{"compound": "ZrTi2Nb6", "space_group": "C2/m", "system": "(100) surface, 9.6 Å film", "method": "r²SCAN", "average nearest-neighbor distance ⟨d_NN⟩ [Å]": 2.756, "separation of the film's two opposite outermost atomic planes [Å]": 8.553, "shortest interatomic distance d_min [Å]": 2.699}
{"compound": "tetragonal LaMnFeSi2", "space_group": "I-4m2", "method": "PET-OMat-S (machine-learned potential)", "enthalpy of formation [eV per atom]": -0.58}
{"compound": "tetragonal SrCa11", "space_group": "P4/mmm", "system": "Ba-on-Ca substitution (site 3 of 5), 1 in every 22 substituted", "method": "r²SCAN", "N(E) within ~0.4 eV of E_F [states/eV per atom]": 1.103}
{"compound": "rhombohedral K4ZnAsP", "space_group": "R3m", "system": "Rb-on-K substitution (next to 3 As, 6 K and 1 P), 1 in every 16 substituted", "method": "PET-OMat-S (machine-learned potential)", "ΔE_sub [eV]": 0.10}
{"compound": "tetragonal K2CdSnS4(100) surface", "space_group": "I-4", "system": "10.9 Å thick layer", "method": "HISS", "electron affinity [eV]": 3.41}
{"compound": "SrZn", "system": "thin film exposing the (001) face, ca. 12 Å thick", "method": "r²SCAN", "E_vac − E_F [eV]": 2.76}
{"compound": "Pt2Ni", "space_group": "I4/mmm", "method": "HSE", "N(E) within ~0.2 eV of E_F [states/eV per atom]": 0.351, "spin polarization near the Fermi level [%]": -19.90, "largest single-site spin moment (m_max) [μ_B]": 1.309}
{"compound": "Ge4SeSTe2", "system": "sheet", "method": "r²SCAN", "remark": "doubtful", "valence band maximum below the vacuum level [eV]": 4.21}
{"compound": "Sc2Rh6B", "space_group": "Fm-3m", "method": "MACE-MPA-0 (machine-learned potential)", "bulk elastic modulus [GPa]": 193}
{"compound": "La3Pd2CuAl3", "space_group": "P-62m", "system": "(10-10) surface, 18.8 Å film", "method": "r²SCAN+SOC", "N(E) within ~0.2 eV of E_F [states/eV per atom]": 0.625}
{"compound": "monoclinic ordered ZrSe1.5Te0.5", "space_group": "Cc", "system": "two-dimensional structure, 1-layer", "method": "rVV10", "valence band maximum below the vacuum level [eV]": 5.33}
{"compound": "monoclinic LuHOSe", "space_group": "P2_1/m", "method": "MACE-MPA-0+D3(BJ) (machine-learned potential)", "volume per atom [Å³/atom]": 15.3}
{"compound": "orthorhombic Ag2SiS3", "space_group": "Cmc2_1", "method": "GW (G0W0@HSE06)", "calculated energy gap [eV]": 2.80}
{"compound": "Mg3CdO4", "space_group": "Pmn21", "system": "Hg substituting for Cd, 1 in 4", "method": "PET-OMat-S (machine-learned potential)", "ΔE_sub [eV]": 1.66}
{"compound": "trigonal Mo3VSe4Te4", "space_group": "P3m1", "method": "PBEsol+DMFT", "largest local d moment surviving at long times in the paramagnet [μ_B]": 0.701, "largest instantaneous d-shell magnetic moment [μ_B]": 1.947}
{"compound": "rocksaline MgMoN2", "system": "Gd-on-Mo substitution, 1 in every 8 substituted", "method": "r²SCAN", "remark": "doubtful", "net spin magnetisation per cell [μ_B]": 4.872, "largest single-site spin moment (m_max) [μ_B]": 6.603}
{"compound": "Ta2MoN3", "space_group": "Pmc21", "system": "(010) surface, 8.9 Å film", "method": "WC", "remark": "doubtful: it includes the strain energy of another functional's geometry", "E_surf [J m⁻²]": 3.19}
{"compound": "triclinic HMnCl3", "space_group": "P-1", "system": "neutral Mn monovacancy, periodic cell with 30 atoms", "method": "LDA", "remark": "not the ground state", "net spin magnetisation per cell [μ_B]": 23, "largest single-site spin moment (m_max) [μ_B]": 4.295}
{"compound": "Ti3W2Zn", "system": "thin film exposing the (110) face, thickness ~9 Å, Zr replacing the outermost Ti atoms", "method": "HSE", "calculated energy gap [eV]": 0.00}
{"compound": "monoclinic PtLi6", "space_group": "C2/m", "method": "GGA-PBEsol", "volume per atom [Å³/atom]": 15.6}
{"compound": "tetragonal ZrAl2Si(100) surface", "space_group": "I4/mmm", "system": "9.6 Å thick layer", "method": "r²SCAN", "E_vac − E_F [eV]": 4.48}
{"compound": "trigonal In6PAs4Sb", "space_group": "P3m1", "system": "neutral In monovacancy (site 5 of 6), periodic cell with 36 atoms", "method": "r²SCAN", "remark": "doubtful: the moment doesn't fit the electron count, so bands are partly filled on this k-mesh", "net spin magnetisation per cell [μ_B]": 0.733, "largest single-site spin moment (m_max) [μ_B]": 0.171}
{"compound": "monoclinic Ag8In3(100) surface", "space_group": "C2/m", "system": "13.5 Å thick layer", "method": "HSE", "N(E) within ~0.2 eV of E_F [states/eV per atom]": 0.278}
{"compound": "tetragonal TiSiC2(100) surface", "space_group": "P-4m2", "system": "4.8 Å thick layer", "method": "MS-PBEl", "E_vac − E_F [eV]": 4.24}